Computed values

ordered Ge1.5Si1.5N4 in R3, +1.5% uniaxial deformation along [0001], cell otherwise fixed
functional: PET-OMAD-S (machine-learned potential)
strain energy per atom: 3.196 meV/atom
axial stress under uniaxial loading (tensile positive): 6.403 GPa

W2SSe3 in Pmn21, +1.8% shear strain between [100] and [010]
functional: r2SCAN+D3(BJ)
strain energy per atom: 0.337 meV/atom
τ: 0.301 GPa

ordered Cd0.5Mg0.5S in R3m, under biaxial strain of +1.5% in the (0001) plane, other dimensions fixed
functional: PBE
strain energy per atom: 4.089 meV/atom
mean biaxial stress (tension positive): 1.788 GPa

YLuO3 in R32, -1% biaxial strain in the (11-20) plane
functional: SevenNet-0 (machine-learned potential)
strain energy per atom: 1.994 meV/atom
mean biaxial stress (tension positive): -2.233 GPa

Cd1 Ga4 O8 Zn1 in F-43m, under biaxial strain of -3.6% in the (110) plane
functional: GFN1-xTB (tight binding)
strain energy per atom: 13.93 meV/atom
mean biaxial stress (tension positive): -5.287 GPa

2H delafossite copper gallium oxide, under biaxial strain of -0.5% in the (0001) plane
functional: WC
strain energy per atom: 0.399 meV/atom
mean biaxial stress (tension positive): -1.253 GPa

Ba1 Hf2 O6 Sr1 in P4/mmm, under biaxial strain of +1.6% in the (001) plane, other dimensions fixed
functional: PBE
strain energy per atom: 8.383 meV/atom
mean biaxial stress (tension positive): 5.889 GPa

Sr2CaO3 in P-3m1, +2.4% biaxial strain in the (0001) plane
functional: PBEsol
strain energy per atom: 10.68 meV/atom
mean biaxial stress (tension positive): 4.400 GPa

ordered InP0.125As0.875 in R3, -1.5% strain applied along the [1-100] axis
functional: PBE
strain energy per atom: 1.208 meV/atom
axial stress under uniaxial loading (tensile positive): -0.990 GPa

HfZrN2 in P-6m2, -1.6% biaxial strain in the (0001) plane
functional: PET-OMat-S (machine-learned potential)
strain energy per atom: 10.49 meV/atom
mean biaxial stress (tension positive): -8.928 GPa

rhombohedral BiFeO3 in R3c, +1% biaxial strain in the (0001) plane
functional: MACE-MPA-0 (machine-learned potential)
strain energy per atom: 2.327 meV/atom
mean biaxial stress (tension positive): 2.806 GPa

anhydrite (calcium sulphate) in Cmcm, under biaxial strain of -0.8% in the (001) plane
functional: PET-OMat-S (machine-learned potential)
strain energy per atom: 0.765 meV/atom
mean biaxial stress (tension positive): -1.202 GPa

CoNiSi4 in C2/m, -3% biaxial strain in the (010) plane
functional: PBE
remark: doubtful
strain energy per atom: 25.27 meV/atom

Al5 As3 In1 P3 in P1, +3.6% strain applied along the [100] axis
functional: PBEsol
strain energy per atom: 9.515 meV/atom
axial stress under uniaxial loading (tensile positive): 3.837 GPa

aluminium niobate in Pnc2, under biaxial strain of -2.25% in the (100) plane
functional: PBEsol
strain energy per atom: 13.53 meV/atom
mean biaxial stress (tension positive): -9.724 GPa

In4 Sn1 in C2/m, under biaxial strain of +0.75% in the (001) plane
functional: PBE
remark: doubtful
strain energy per atom: 0.301 meV/atom

ordered CdSe0.5Te0.5 in P3m1, under biaxial strain of +3% in the (0001) plane, other dimensions fixed
functional: PBE
strain energy per atom: 15.96 meV/atom
mean biaxial stress (tension positive): 2.394 GPa

Cu1 H3 K1 in I4/mcm, +2.4% strain applied along the [110] axis
functional: PBEsol
remark: doubtful: the cells may differ in a second way, such as a distortion that only some of them made, so their differences needn't come from the stated change
strain energy per atom: -0.364 meV/atom
axial stress under uniaxial loading (tensile positive): -0.031 GPa

Cu4 Ga1 In3 O8 in P-3m1, under biaxial strain of -0.75% in the (0001) plane
functional: PBEsol
strain energy per atom: 1.056 meV/atom
mean biaxial stress (tension positive): -1.510 GPa

Al2 O6 Sc1 Y1 in P-3m1, under biaxial strain of +1.2% in the (10-10) plane
functional: r2SCAN
strain energy per atom: 2.838 meV/atom
mean biaxial stress (tension positive): 3.736 GPa

Be3 Na2 S4 in P-6m2, under biaxial strain of +1.2% in the (0001) plane
functional: PBE
strain energy per atom: 3.157 meV/atom
mean biaxial stress (tension positive): 1.991 GPa

ordered AlP0.875As0.125 in Cm, under biaxial strain of +1% in the (010) plane
functional: PBEsol
strain energy per atom: 2.117 meV/atom
mean biaxial stress (tension positive): 1.620 GPa

Co1 Fe6 Mn1 in P4/mmm, under biaxial strain of -0.5% in the (001) plane
functional: PET-OMat-S (machine-learned potential)
strain energy per atom: 0.435 meV/atom
mean biaxial stress (tension positive): -1.230 GPa

Au1 Co2 Cu3 Sn6 in P312, +2.4% strain applied along the [11-20] axis
functional: PBEsol
remark: doubtful
strain energy per atom: 3.117 meV/atom